Calculated properties

[HSE06] wurtzite GaN in P63mc, (F_N + Fe_Ga) complex, charge +1, spin 2, about Cs symmetry, nucleus: Ga with 4 N at 1.94 to 1.95 Å, 3.01 Å from the atom with the most spin, mean of 2 alike (remark: the isotropic part lacks core polarization): isotropic ⁶⁹Ga hyperfine coupling a = 8.55 MHz, axial ⁶⁹Ga hyperfine coupling b (A∥ = a + 2b) = 0.87 MHz